DFT results

We ran DFT-r2SCAN on the potassium iron chromium sulfide KFeCrS3 [P21/m, #11] and found that its Fe 3d partial density of states at the Fermi level per eV per Fe atom is 0.59, its Cr 3d partial density of states at the Fermi level per eV per Cr atom is 0.050 and its S 3p partial density of states at the Fermi level per eV per S atom is 0.052.
We ran DFT-r2SCAN on Ca2Au2Ga3 intermetallic [C2/m, #12] and found that its Ca 3d partial density of states at the Fermi level per eV per Ca atom is 0.43, its Au 5d partial density of states at the Fermi level per eV per Au atom is 0.088, its Ga 4s partial density of states at the Fermi level per eV per Ga atom is 0.052 and its Ga 4p partial density of states at the Fermi level per eV per Ga atom is 0.45.
We ran DFT-r2SCAN on Mg2Ag3Ga2 [Immm] and found that its Ag 4d partial density of states at the Fermi level per eV per Ag atom is 0.042, its Ga 4s partial density of states at the Fermi level per eV per Ga atom is 0.067 and its Ga 4p partial density of states at the Fermi level per eV per Ga atom is 0.45.
We ran DFT-r2SCAN on Ba13In2 intermetallic [P-1, #2] and found that its Ba 5d partial density of states at the Fermi level per eV per Ba atom is 0.68, its In 5s partial density of states at the Fermi level per eV per In atom is 0.013 and its In 5p partial density of states at the Fermi level per eV per In atom is 0.60.
When ScIr4CuGa2 intermetallic [P4/mmm, #123] is calculated with DFT-r2SCAN, the Sc 3d partial density of states at the Fermi level per eV per Sc atom is 0.097, the Ir 5d partial density of states at the Fermi level per eV per Ir atom is 0.40, the Cu 3d partial density of states at the Fermi level per eV per Cu atom is 0.35, the Ga 4s partial density of states at the Fermi level per eV per Ga atom is 0.008 and the Ga 4p partial density of states at the Fermi level per eV per Ga atom is 0.076.
When Ag4InBi [F-43m] is calculated with DFT-r2SCAN, the Ag 4d partial density of states at the Fermi level per eV per Ag atom is 0.034, the In 5s partial density of states at the Fermi level per eV per In atom is 0.12, the In 5p partial density of states at the Fermi level per eV per In atom is 0.28, the Bi 6s partial density of states at the Fermi level per eV per Bi atom is 0.044 and the Bi 6p partial density of states at the Fermi level per eV per Bi atom is 0.49.
We ran DFT-r2SCAN on Ti6WGa5 [C2/m] and found that its Ti 3d partial density of states at the Fermi level per eV per Ti atom is 1.18, its W 5d partial density of states at the Fermi level per eV per W atom is 0.39, its Ga 4s partial density of states at the Fermi level per eV per Ga atom is 0.015 and its Ga 4p partial density of states at the Fermi level per eV per Ga atom is 0.17.
When SrAu2Al2 intermetallic [I4/mmm, #139] is calculated with DFT-r2SCAN, the Sr 4d partial density of states at the Fermi level per eV per Sr atom is 0.56, the Au 5d partial density of states at the Fermi level per eV per Au atom is 0.12 and the Al 3p partial density of states at the Fermi level per eV per Al atom is 0.58.
When Cu2TiAl intermetallic [P63/mmc, #194] is calculated with DFT-r2SCAN, the Cu 3d partial density of states at the Fermi level per eV per Cu atom is 0.092, the Ti 3d partial density of states at the Fermi level per eV per Ti atom is 0.99 and the Al 3p partial density of states at the Fermi level per eV per Al atom is 0.26.
We ran DFT-r2SCAN on BaCa2Ga4 intermetallic [Immm, #71] and found that its Ba 5d partial density of states at the Fermi level per eV per Ba atom is 0.56, its Ca 3d partial density of states at the Fermi level per eV per Ca atom is 0.43, its Ga 4s partial density of states at the Fermi level per eV per Ga atom is 0.010 and its Ga 4p partial density of states at the Fermi level per eV per Ga atom is 0.65.
When NdCrOSe2 [C2/m, #12] is calculated with DFT-r2SCAN, the Nd 5d partial density of states at the Fermi level per eV per Nd atom is 0.014, the Cr 3d partial density of states at the Fermi level per eV per Cr atom is 0.18, the O 2p partial density of states at the Fermi level per eV per O atom is 0.002 and the Se 4p partial density of states at the Fermi level per eV per Se atom is 0.046.
We ran DFT-r2SCAN on Sc5BSe4 [I4/m, #87] and found that its Sc 3d partial density of states at the Fermi level per eV per Sc atom is 0.66, its B 2p partial density of states at the Fermi level per eV per B atom is 0.080 and its Se 4p partial density of states at the Fermi level per eV per Se atom is 0.044.
When Ti3AsTe3 [P63/m, #176] is calculated with r²SCAN+rVV10, the Ti 3d partial density of states at the Fermi level per eV per Ti atom is 0.82, the As 4s partial density of states at the Fermi level per eV per As atom is 0.001, the As 4p partial density of states at the Fermi level per eV per As atom is 0.054, the Te 5s partial density of states at the Fermi level per eV per Te atom is 0.003 and the Te 5p partial density of states at the Fermi level per eV per Te atom is 0.071.
We ran DFT-r2SCAN on HfZrTiNi2Pd2As4 [Pm, #6] and found that its As 4p partial density of states at the Fermi level per eV per As atom is 0.065.
We ran DFT-r2SCAN on V8CrAl2 intermetallic [C2/m, #12] and found that its V 3d partial density of states at the Fermi level per eV per V atom is 0.70, its Cr 3d partial density of states at the Fermi level per eV per Cr atom is 0.44 and its Al 3p partial density of states at the Fermi level per eV per Al atom is 0.13.
When the lanthanum gold gallium germanide LaAu2GaGe [P4/nmm, #129] is calculated with DFT-r2SCAN, the Ge 4p partial density of states at the Fermi level per eV per Ge atom is 0.32.